With PBEsol on HSE06 geometries, we obtain for a Ga vacancy defect (Vac_Ga) in GaP (q = -1, S = 1, approx. C3v) a total spin-up minus spin-down population of the Ga atoms of 0.24 electrons and a total spin-up minus spin-down population of the P atoms of 1.76 electrons.